According to r2SCAN+rVV10, a cluster of 6 cobalt atoms on hydroxylated monoclinic HfO2(-111) with terminal and bridging OH densities of 2.3 and 2.3 per nm² (no reaction with the surface) (remark: this method missed its lab check; rests on an intact structure that is metastable against reacting with the surface) has an energy of the heaped or upright form relative to the flat-lying form of -0.43 eV.
At the RPBE level, a 5-atom Re cluster on bare NiAl(110) (unreacted with the surface) (remark: the same calculation in r2SCAN+rVV10 missed its lab check) shows an energy of the heaped or upright form relative to the flat-lying form of -0.42 eV.